Within PBEsol, orthorhombic La3 Sn2 Zn2 (Immm, no. 71) is found to have a bulk modulus K of 59 GPa. Within Stillinger-Weber (force field), rhombohedral ordered HgS0.6Se0.2Te0.2 (R3m, no. 160) is found to have a bulk modulus K of 58 GPa. tetragonal C1 Hf1 O1 Zr1 (P4/mmm, no. 123) was studied in LDA, where its bulk modulus K equals 260 GPa. Within PET-OMAD-S (machine-learned potential), rhombohedral ordered BeZnS1.25Se0.75 (R3m, no. 160) is found to have a bulk modulus K of 77 GPa. monoclinic ordered BiSeI0.25Br0.5Cl0.25 (Cm, no. 8) was studied in rVV10, where its bulk modulus K equals 22 GPa. monoclinic Al2 Bi1 Ga1 In3 P5 (Cm, no. 8) was studied in PBEsol, where its bulk modulus K equals 66 GPa. Within PBEsol, TaRhAl (Imma) is found to have a bulk modulus K of 219 GPa. VNIBr3 (P-1) was studied in rVV10, where its bulk modulus K equals 16 GPa.